DFT results

orthorhombic GeO6Si2 (C222)
functional: PBE
remark: doubtful: it includes the strain energy of another functional's geometry
energy of mixing from SiO2 and GeO2 in the P6222 structure: 6.671 meV/atom